Computed values

Crystal	Symmetry	Case	Method	m_e* [m0]
Sr2CaNP	Imma	on the lattice of Sr2CaNAs	r2SCAN	0.25
Ca1 Mg1 Rb2 Sb2	P-4m2, no. 115	-	r2SCAN	0.19